DFT results

revTPSS predicts that the (110) surface of Li2SiO3 (space group Cmc21) (9.3 Å film) has an electron affinity of 1.2 eV.
PBEsol+DMFT gives Mo3SnS7Te (space group P3m1) a largest lasting moment of a d shell in the paramagnet of 0.071 μB and a largest instantaneous moment of a d shell of 1.760 μB.
PBEsol+D3 predicts that SnZnSb2 (space group No. 122) (remark: doubtful: it includes the strain energy of another functional's geometry) has a formation energy of 0.0 eV per atom.
MS0 gives the (110) surface plane of IrV2Ti (space group No. 40) (9.8 Å thick) (remark: doubtful: it includes the strain energy of another functional's geometry) a surface energy of 3.1 J/m².
r2SCAN meta-GGA gives Co2Pt3 (space group Fmmm) a magnetic moment of 1.1 μB per atom.
vdW-DF gives V_W^0 (site 3 of 4) in WTa (space group No. 2) (32-atom supercell, W-rich conditions) (remark: doubtful: it includes the strain energy of another functional's geometry) a formation energy of 3.3 eV.
HSE06 hybrid DFT predicts that Se_Te in BiPd2Te3 (space group No. 164) (substituted fraction x = 1/18) has a density of states within about 0.4 eV of the Fermi level of 0.396 states/eV per atom.
DFT (PBEsol) gives a (001) thin film of Sn2Ca4N (thickness t ≈ 7 Å (ordered-cell indices)) a density of states within about 0.2 eV of the Fermi level of 0.597 states/eV per atom.